Compound & Symmetry & System & Functional & Remark & Result \\
\hline
α-aluminium oxide & R$\bar{3}$c, rhombohedral & Hf–F defect pair (HfAl–FO), charge -1, spin 1/2, about C1 symmetry, nucleus: O with 4 Al at 1.87 to 2.01 Å, 3.32 Å from the atom with the most spin & r2SCAN on HSE06 geometries & - & ¹⁷O quadrupole coupling constant 2.39 MHz; spin-up minus spin-down electron count in the atom's Voronoi cell 0.065 electrons \\
B1 magnesia & - & Li at the Mg position (LiMg), charge +1, spin 1, about Cs symmetry, nucleus: O with 6 Mg at 2.08 to 2.14 Å, 2.96 Å from the atom with the most spin, mean of 2 alike & r2SCAN on HSE06 geometries & HSE06, which gave the structure, may spread the hole too far & ¹⁷O quadrupole coupling constant -0.81 MHz; spin-up minus spin-down electron count in the atom's Voronoi cell 0.042 electrons \\
rutile SnO2 & P42/mnm & Rh on Sn's site, charge 0, spin 1/2, about D2h symmetry, nucleus: O with 1 Rh at 1.97 Å and 2 Sn at 2.10 Å, 1.97 Å from the atom with the most spin, mean of 2 alike & r2SCAN on HSE06 geometries & - & ¹⁷O quadrupole coupling constant 5.51 MHz; spin-up minus spin-down electron count in the atom's Voronoi cell 0.107 electrons \\
monoclinic zirconium oxide & P2$_{1}$/c, monoclinic & Pd at the Zr position (PdZr), charge -3, spin 1/2, about C1 symmetry, nucleus: O with 2 Zr at 1.95 to 2.06 Å and 1 Pd at 2.09 Å, 2.09 Å from the atom with the most spin & r2SCAN on HSE06 geometries & - & ¹⁷O quadrupole coupling constant -1.80 MHz; spin-up minus spin-down electron count in the atom's Voronoi cell 0.044 electrons \\
wurtzite zinc(II) oxide & P6$_{3}$mc, hexagonal & vacancy–Ag defect pair (VZn–AgZn), charge -2, spin 1/2, about Cs symmetry, nucleus: O with 2 Zn at 1.89 Å and 1 Ag at 1.97 Å, 1.97 Å from the atom with the most spin & PBEsol on HSE06 geometries & the sign means little, as η is near 1 & ¹⁷O quadrupole coupling constant 5.40 MHz \\
bixbyite yttrium(III) oxide & - & Si–N defect pair (SiY–NO), charge +3, spin 1/2, on the Y site with 6 O at a mean 2.28 Å, about C1 symmetry, nucleus: O with 1 N at 1.38 Å and 3 Y at 2.30 to 2.55 Å, 1.38 Å from the atom with the most spin & r2SCAN on HSE06 geometries & - & ¹⁷O quadrupole coupling constant -11.8 MHz; spin-up minus spin-down electron count in the atom's Voronoi cell 0.194 electrons \\
rutile germanium oxide & - & vacancy–As defect pair (VGe–AsGe), charge -2, spin 1/2, about C1 symmetry, nucleus: O with 2 Ge at 1.77 Å, 2.78 Å from the atom with the most spin & r2SCAN on HSE06 geometries & the sign means little, as η is near 1 & ¹⁷O quadrupole coupling constant -6.65 MHz \\
zircon-type hafnium orthosilicate & - & Zn at the Hf position (ZnHf), charge -1, spin 1/2, about Cs symmetry, nucleus: O with 1 Si at 1.61 Å and 2 Hf at 2.12 to 2.25 Å, 2.67 Å from the atom with the most spin, mean of 2 alike & r2SCAN on HSE06 geometries & this charge is never the stable one & ¹⁷O quadrupole coupling constant -2.21 MHz; spin-up minus spin-down electron count in the atom's Voronoi cell 0.029 electrons \\